Calculated properties

crystal & symmetry & case & method & computed band gap E$_{g}$ [eV] & experiment \\
\hline
tetragonal Sr$_{2}$ScO$_{3}$Cl & P4/nmm & - & r2SCANh & 5.40 & - \\
MgSnTe2 & R-3m & at 2 GPa & HSE12s & 0.00 & - \\
Hf2Nb7 & C2/m & - & LDA & 0.00 & - \\
orthorhombic Al$_{2}$NP & Pmn2$_{1}$ & - & r2SCAN-L & 0.58 & - \\
In3AlAs3P & R3m & - & HSE06 & 0.95 & - \\
tetragonal ZrV$_{2}$CuN & P4/mmm & - & HSE06 & 0.00 & - \\
tetragonal GaAl$_{2}$BN$_{4}$ & I$\bar{4}$ & at 9 GPa & PBE0 & 5.10 & - \\
trigonal Ga$_{3}$PSb$_{2}$ & P3m1 & at 2 GPa & r2SCAN & 0.00 & - \\
cubic Hf$_{4}$PdPt$_{3}$Ge$_{4}$ & P$\bar{4}$3m & on the lattice of Ti4PdPt3Ge4 & r2SCAN & 1.14 & - \\
LaTaNi2Ge2 & P-3m1 & - & PBEsol & 0.00 & - \\
tetragonal silver gallium sulfide & I$\bar{4}$2d & on the lattice of AgInS2 & LDA & 0.50 & unstrained AgGaS2 (I-42d): band gap 2.6 eV \\
cubic Y$_{2}$AuPd & Fm$\bar{3}$m & on the lattice of Y2RhPd & MS2 & 0.00 & - \\